crystal & space group & functional & remark & ΔE$_{mix}$ vs. Pmc21 MnFeCo$_{2}$As$_{2}$ and Pmc21 TaFeCo$_{2}$As$_{2}$ [meV atom⁻¹] \\
\hline
TaMnFe2Co4As4 & Pm & rMS-RPBEl & doubtful: it includes the strain energy of another functional's geometry & 3.436 \\